Relaxed structures from a DFT study of Ga on Hf's site near the interface of amorphous HfO2 on amorphous InGaZn4O7

They can include metastable forms and reference structures, such as a clean host or a free molecule. Learned potentials proposed many of the starting structures, and made any amorphous part.

A periodic cell (Ga23Hf79In22O314Zn88, charge +1), relaxed in HSE06:
526
Lattice="11 11 0 -11 11 0 0 0 26.5684" pbc="T T T"
O -6.631 8.622 0.064
O 4.412 8.619 0.144
O -0.065 7.054 0.572
O 2.926 17.478 0.604
O -0.04 18.117 0.572
In 1.482 2.593 0.748
O 2.971 6.505 0.673
In 1.5 13.531 0.81
O -4.247 8.986 0.87
O 6.774 8.966 0.948
O -1.286 9.485 0.89
Zn -10.864 10.872 0.933
O -1.279 20.519 0.936
Zn -3.675 7.115 1.102
Zn 0.144 10.796 1.058
Zn -3.65 18.104 1.135
O -4.858 5.561 1.31
O -9.16 10.017 1.288
O -4.835 16.546 1.323
Zn -8.174 8.399 1.36
O 1.882 9.983 1.398
Zn -5.034 12.682 1.437
Zn 5.893 12.801 1.448
O 1.292 15.479 1.428
O 1.37 4.524 1.533
Zn 2.878 8.385 1.463
O -5.905 10.95 1.492
O 5.181 10.982 1.519
In -3.019 10.479 1.568
In 7.985 10.502 1.622
O -0.146 1.611 1.919
Zn 4.392 17.056 1.946
Zn 4.432 6.043 2.003
O -0.112 12.592 2.008
Zn -7.743 11.094 2.109
Zn 3.328 11.081 2.134
Zn -0.833 7.897 2.19
Zn -0.823 18.94 2.21
O -3.143 12.374 2.349
O 7.809 12.44 2.29
O -8.419 12.893 2.431
O 2.644 12.886 2.437
Zn -5.506 9.156 2.465
Zn 5.531 9.156 2.535
O -5.596 14.175 2.466
O 5.419 14.24 2.61
Ga -1.693 2.376 2.708
O -2.105 4.138 2.662
Zn -4.082 4.4 2.696
O -2.115 15.1 2.685
Zn -4.094 15.328 2.693
O -2.584 7.24 2.779
O -6.835 7.839 2.824
Ga -1.673 13.348 2.772
O -2.565 18.242 2.797
O 4.221 7.816 2.896
Zn 1.467 16.176 3.178
Zn 1.499 5.191 3.275
O 3.505 5.406 3.639
O -3.994 9.924 3.553
O 7.044 9.96 3.599
O 3.447 16.436 3.583
Zn 0.975 1.883 3.666
O 0.115 6.516 3.677
Zn 1.008 12.844 3.7
In -7.249 14.189 3.673
In 3.739 14.234 3.723
O 0.111 17.497 3.667
O -0.745 9.175 3.92
O -0.743 20.163 3.946
O -7.068 10.62 3.982
O 3.979 10.585 3.993
In -1.95 5.701 4.123
In -1.969 16.691 4.12
O -1.016 1.896 4.444
Zn -2.809 8.661 4.412
Zn 8.22 8.675 4.445
Zn -5.253 11.187 4.401
Zn 5.769 11.246 4.402
O 1.73 14.536 4.407
O 1.758 3.525 4.451
O -1.013 12.881 4.506
O -3.901 4.887 4.62
Ga 3.615 7.04 4.634
O 2.184 8.355 4.595
O -3.933 15.877 4.601
Ga 3.597 18.062 4.581
O 2.172 19.368 4.577
Zn -0.869 10.946 4.725
Zn 10.155 10.957 4.714
Ga 0.394 7.964 4.787
Ga 0.399 18.936 4.79
O -5.971 13.091 5.003
O 5.005 13.091 5.039
O -9.741 11.321 5.079
O 1.288 11.313 5.087
Ga -8.284 10.048 5.164
Ga 2.741 10.035 5.168
Zn -4.63 14.372 5.511
Zn 6.368 14.375 5.487
O -2.719 7.193 5.667
O -5.958 7.41 5.663
O 5.055 7.403 5.711
O -2.727 18.182 5.673
Zn 1.06 4.675 5.923
O -0.945 4.961 5.855
Zn 1.043 15.687 5.886
O -0.965 15.955 5.855
Zn -1.425 3.061 6.068
Zn -4.486 6.165 6.061
O -2.115 10.428 6.108
O 8.9 10.445 6.101
Zn -1.429 14.055 6.101
Zn -4.482 17.149 6.078
O 2.375 17.093 6.222
O 2.391 6.099 6.264
O -5.015 10.851 6.385
O 6.005 10.874 6.389
Ga 1.195 1.353 6.637
O 0.079 7.943 6.589
Ga 1.192 12.352 6.642
O 0.082 18.931 6.591
Zn -6.329 12.339 6.75
O -3.232 13.424 6.738
O 7.778 13.434 6.719
Zn -5.694 8.962 6.817
Zn 5.359 9.002 6.761
Zn 4.672 12.34 6.778
O 0.462 2.99 6.925
O -7.73 9.51 6.879
O 3.3 9.52 6.885
Ga -3.338 11.509 6.939
Ga 7.684 11.531 6.938
O 0.476 14 6.917
O -5.631 15.526 6.902
O 5.366 15.53 6.884
In -1.539 6.567 7.32
In -1.54 17.564 7.321
Zn -0.826 20.578 7.34
Zn -0.837 9.578 7.361
O -8.139 12.133 7.388
O 2.854 12.143 7.408
Zn 3.714 5.315 7.499
Zn 3.712 16.334 7.457
Zn 2.006 18.676 7.547
Zn 1.984 7.669 7.564
O 0.132 0.289 7.707
O 0.121 11.299 7.707
O -3.363 5.544 7.996
O -3.36 16.531 8.003
O -4.723 8.342 8.411
O 6.336 8.357 8.363
In -4.417 14.672 8.437
In 6.581 14.698 8.43
Ga -8.326 10.467 8.48
Ga 2.671 10.474 8.475
O -5.757 13.035 8.498
O 5.24 13.061 8.51
Zn 0.642 3.896 8.72
O -0.311 5.587 8.728
O -1.626 8.404 8.745
O -3.313 11.262 8.747
O 7.692 11.283 8.747
Zn 0.644 14.902 8.711
O -0.32 16.587 8.734
O -1.634 19.409 8.725
O 3.497 17.89 8.77
O 2.612 4.166 8.906
O 3.493 6.906 8.852
O 1.472 9.103 8.853
O 2.604 15.168 8.918
O 1.478 20.093 8.868
Zn -7.671 13.372 9.209
Zn 3.317 13.378 9.217
Ga 0.26 0.93 9.436
Ga 0.261 11.935 9.437
Zn 4.631 8.365 9.476
In -4.251 6.506 9.606
O -6.807 10.252 9.625
O 4.2 10.268 9.604
Zn -5.254 11.53 9.6
Zn 5.746 11.561 9.602
In -4.249 17.473 9.614
Zn -6.43 8.318 9.654
O -0.304 2.597 9.814
In -3.304 9.359 9.824
In 7.682 9.367 9.799
O -8.939 11.801 9.816
O 2.058 11.792 9.834
O -0.301 13.603 9.81
O -5.64 15.917 10.042
O 5.365 15.948 10.055
In -0.113 19.944 10.231
In -0.081 8.95 10.271
O -0.873 10.898 10.382
O 10.12 10.888 10.371
Zn -2.731 12.366 10.427
Zn 8.257 12.372 10.433
O -3.623 14.137 10.409
O 7.361 14.143 10.408
In 3.311 16.558 10.424
In 3.311 5.528 10.46
Ga -0.711 5.939 10.461
Ga -0.718 16.933 10.465
O -2.555 6.13 10.87
O 6.079 8.006 10.855
O -4.784 8.054 10.92
O -2.561 17.122 10.886
O -6.928 13.121 11.047
O 0.531 7.148 11.057
O -4.079 11.021 11.095
O 6.897 11.008 11.087
O 4.063 13.131 11.055
O 0.482 18.171 11.075
Zn -5.427 14.367 11.369
Zn 5.563 14.388 11.368
O -2.02 8.888 11.491
In -7.657 11.026 11.54
In 3.346 11.007 11.539
O -2.077 19.89 11.475
Zn -2.564 4.287 11.625
O -7.269 7.315 11.6
Zn -2.548 15.272 11.63
O -0.561 4.573 11.71
O -0.53 15.572 11.713
Zn -0.228 2.641 11.768
Zn -0.228 13.632 11.768
O 3.709 6.968 12.022
O 1.613 9.849 11.956
O -9.406 9.92 11.978
O 2.326 4.633 12.103
Zn 2.022 19.054 12.105
Zn 2.049 7.988 12.154
Zn -1.545 10.639 12.243
Zn 9.462 10.63 12.232
O 2.424 15.724 12.155
O -1.907 12.617 12.299
O 9.089 12.607 12.287
Zn -8.251 13.696 12.419
Zn 2.755 13.717 12.406
Zn -2.721 7.409 12.517
Zn -2.684 18.402 12.538
Ga -5.828 8.02 12.572
Ga 5.173 7.963 12.558
O 4.725 9.75 12.59
O -6.256 9.82 12.627
Zn -4.587 10.825 12.948
Zn 6.386 10.792 12.939
O 1.015 1.883 12.997
O 1.041 12.871 12.975
Zn 0.583 5.451 13.066
Zn 0.596 16.482 13.07
O -5.849 15.028 13.185
O 5.158 15.004 13.207
O -4.483 7.025 13.409
O 6.552 7.046 13.41
O 3.756 11.946 13.463
O -7.294 11.998 13.467
O -2.802 4.108 13.555
O -2.799 15.117 13.555
Zn 3.482 5.097 13.679
Zn -9.941 10.899 13.715
Zn 1.064 10.871 13.698
O 1.454 18.162 13.725
O 1.396 7.134 13.766
O -4.447 12.641 13.806
O 6.562 12.613 13.81
Zn 3.499 15.988 13.809
O -1.48 6.685 13.887
O -0.787 9.988 13.892
Ga -2.72 13.289 13.866
Ga 8.283 13.28 13.852
O -1.429 17.676 13.874
O -0.793 20.986 13.885
Zn -4.486 5.096 13.963
Zn -4.493 16.107 13.954
Zn -0.259 8.125 14.315
O -3.823 9.585 14.281
O 7.165 9.601 14.298
Zn -0.232 19.136 14.301
O 2.951 3.23 14.432
O 2.95 14.157 14.432
O -0.061 4.296 14.649
O -6.5 8.155 14.646
Zn -6.927 10.299 14.593
Zn 4.089 10.257 14.599
O -0.051 15.29 14.633
O 4.519 8.194 14.723
Hf 4.826 13.212 14.703
Hf -6.192 13.256 14.692
O 2.202 9.741 14.91
O -8.794 9.755 14.93
Hf 1.132 2.709 15.003
Hf 1.113 13.684 15.002
O -1.685 12.541 15.187
O 9.308 12.54 15.185
Hf -1.717 5.278 15.344
Hf -1.714 16.267 15.335
Hf 2.576 7.723 15.411
Hf -2.255 10.327 15.379
Hf 8.747 10.334 15.38
Hf 2.578 18.727 15.403
O 3.084 5.768 15.491
Hf -4.489 7.846 15.504
Hf 6.512 7.851 15.516
O 3.057 16.756 15.525
O -3.736 5.9 15.611
O 0.959 11.849 15.605
O -10.028 11.872 15.623
O -3.729 16.902 15.6
O -6.226 11.695 16.017
O 4.784 11.673 16.032
O 0.639 7.965 16.148
O -2.541 8.352 16.123
O -5.915 14.779 16.062
O 5.076 14.767 16.068
O 0.634 18.946 16.121
O -2.525 19.354 16.111
O -2.803 3.781 16.242
O -2.802 14.771 16.232
O -0.764 10.001 16.642
O -3.46 11.461 16.552
O 7.558 11.46 16.58
O -0.751 21.008 16.636
O 1.825 3.305 16.832
O 1.816 14.294 16.822
Hf -9.694 10.273 16.877
Hf 1.302 10.253 16.863
O -5.611 6.555 17.016
O 5.397 6.555 17.021
O -5.159 9.097 16.972
O 5.881 9.091 17.013
O -1.179 6.032 17.137
O -1.181 17.021 17.124
Hf 3.373 4.633 17.17
O -8.103 8.724 17.195
O 2.904 8.731 17.198
Hf -2.263 13.071 17.216
Hf 8.754 13.082 17.21
Hf 3.368 15.611 17.195
Hf -4.407 4.709 17.373
Hf -4.408 15.709 17.363
Hf -0.911 19.03 17.441
Hf -0.914 8.037 17.459
Hf 5.854 11.048 17.677
Hf -5.154 11.059 17.664
O -0.744 3.513 18.062
O -9.081 11.68 18.121
O 1.936 11.666 18.083
O -0.755 14.492 18.057
Hf -6.515 7.911 18.177
Hf 4.49 7.908 18.184
O -0.867 1.034 18.333
O -0.867 12.017 18.312
O -3.761 13.832 18.318
O 7.241 13.823 18.314
O 3.014 6.222 18.407
O 2.999 17.204 18.409
Hf 0.899 2.3 18.537
Hf 0.895 13.261 18.516
O -6.109 15.249 18.514
O 4.897 15.242 18.532
O 0.336 9.357 18.646
O 0.341 20.335 18.632
O -3.317 16.789 18.742
O -3.312 5.795 18.762
O -2.241 8.628 18.943
O -2.233 19.625 18.936
O -6.269 9.859 18.967
O 4.728 9.855 18.979
O -3.516 11.236 19.017
O 7.47 11.23 19.044
O 2.321 3.793 19.199
Hf -1.429 5.093 19.205
O -5.902 12.45 19.213
O 5.09 12.455 19.221
O 2.326 14.758 19.207
Hf -1.449 16.072 19.183
O 0.293 17.784 19.35
O 0.322 6.813 19.368
Hf -1.648 10.576 19.582
Hf 9.338 10.58 19.583
O -5.384 7.39 19.842
O 5.628 7.413 19.86
Hf 1.856 5.629 20.144
Hf -6.813 14.196 20.087
Hf 4.18 14.18 20.1
Hf 1.831 16.611 20.124
Hf -3.344 7.629 20.294
Hf -3.806 12.946 20.29
Hf 7.211 12.955 20.281
Hf -3.338 18.649 20.299
O -2.341 3.598 20.363
Hf 1.066 8.727 20.38
O -2.356 14.579 20.384
Hf 1.019 19.681 20.373
O 0.616 12.924 20.511
O 0.612 2.023 20.564
O -8.611 10.195 20.609
O 2.405 10.26 20.619
Hf -6.664 10.932 20.563
Hf 4.364 10.938 20.577
O -0.077 15.611 20.734
O -0.06 4.657 20.77
O 2.72 7.501 20.772
O 2.679 18.485 20.755
O -2.041 12.08 20.865
O 8.971 12.095 20.872
O -2.06 17.324 20.943
O -2.016 6.365 20.956
O -0.144 21.303 21.04
O -0.138 10.267 21.066
O -7.734 12.641 21.109
O -5.091 14.38 21.102
O 5.903 14.352 21.11
O 3.331 12.623 21.188
O 3.501 4.817 21.267
O -2.663 9.485 21.309
O 8.357 9.489 21.302
O 3.524 15.875 21.26
O -4.865 11.497 21.431
O 6.171 11.51 21.448
Hf -1.031 2.717 21.616
Hf -0.984 13.686 21.564
Hf -6.309 7.334 21.687
Hf 4.713 7.391 21.71
Hf -9.467 11.625 21.786
O -6.249 9.387 21.855
O 4.755 9.433 21.922
Hf 1.58 11.686 21.873
O -0.081 18.848 22.019
O 0.002 7.893 22.072
O -4.276 7.924 22.164
O 6.743 7.961 22.18
O 1.365 16.805 22.349
O 1.426 5.79 22.42
Hf -0.763 5.881 22.496
Hf -0.818 16.83 22.464
O 5.75 5.873 22.635
O -5.243 5.842 22.659
Hf -4.372 9.987 22.667
Hf 6.671 10.019 22.691
O -3.152 13.498 22.719
O 7.935 13.576 22.716
Hf -1.088 9.82 22.888
O 1.617 14.071 22.866
Hf -4.439 15.062 22.947
Hf -1.034 20.807 22.91
O -0.076 1.166 23.025
O -0.192 12.063 22.967
Hf 6.47 15.01 22.963
O 1.262 20.621 23.026
O 1.569 9.68 23.051
O -0.578 3.922 23.238
Hf 2.95 4.561 23.25
O -0.748 14.88 23.207
Hf 2.831 15.493 23.165
O 3.606 7.297 23.407
O 3.588 18.342 23.375
Hf 1.539 18.596 23.42
O -2.704 5.445 23.463
Hf 1.585 7.655 23.453
O -8.248 11.465 23.452
O -2.727 16.465 23.482
O -2.716 10.809 23.617
O 8.337 10.892 23.561
O 4.558 14.408 23.592
O -6.301 14.47 23.6
O 2.082 2.894 23.684
O -2.095 8.173 23.768
O 2.388 11.912 23.804
O -2.114 19.265 23.811
Hf -3.884 7.062 24.109
Hf -3.859 18.088 24.122
O -5.27 11.607 24.193
O 5.764 11.632 24.266
Ga 0.274 2.42 24.517
O 0.022 6.655 24.521
O -4.88 8.907 24.485
O 6.113 8.912 24.505
Hf -7.043 12.723 24.477
Hf 0.474 13.405 24.5
O -0.037 17.726 24.499
Hf -3.259 12.485 24.621
Zn -2 4.068 24.708
Hf 7.744 12.46 24.673
O -0.236 9.655 24.804
O 2.429 16.679 24.797
O 2.594 5.609 24.926
Hf -9.179 10.395 24.942
Hf 4.065 12.832 24.872
O 7.036 14.502 24.943
Zn -1.888 15.106 24.925
O -0.298 20.797 24.917
Hf 1.839 10.385 25.043
O -3.863 14.537 25.019
O -1.514 2.246 25.217
O -1.486 13.059 25.15
O 2.112 19.401 25.228
O -5.405 6.118 25.256
O 5.639 6.147 25.255
O 2.142 8.356 25.288
Hf -7.103 7.142 25.441
Hf 3.943 7.17 25.486
O 2.364 13.937 25.487
Hf -1.117 8.037 25.658
O -7.344 11.046 25.713
O -0.034 15.094 25.718
Hf -1.131 19.122 25.698
O 0.533 3.838 25.801
O 3.686 10.989 25.766
O 1.016 1.08 25.856
O -2.811 6.995 25.916
O -2.799 18.032 25.938
Hf -5.487 10.205 26.03
Hf 5.591 10.168 26.089
O 0.833 11.888 26.053
O -7.57 13.885 26.132
O 7.326 11.355 26.326
O -6.141 13.678 26.302
Zn 5.852 15.388 26.279
Zn -5.076 15.456 26.252
Hf 1.186 5.635 26.443
O -3.867 11.55 26.398
O 5.011 13.605 26.429
Hf 1.069 16.647 26.365
